Simulation summary

BaCa$_{2}$Ag$_{2}$In$_{2}$ (R$\bar{3}$m)
functional: r2SCAN meta-GGA
mean atomic volume: 31.2 Å³ per atom